Within r2SCAN+SOC, NbNiCo4 (#216) is found to have a net magnetic moment of 0.97 μB/atom.
Pb5Si2C (#156) was studied in DFT-r2SCAN, where its formation energy equals 0.56 eV/atom.
Within DFT-r2SCAN, In4SiGe3O14 (#166) is found to have a formation energy of -1.98 eV/atom.
BaGe2F6 (#71) was studied in r2SCAN+rVV10, where its volume equals 16.3 Å³/atom.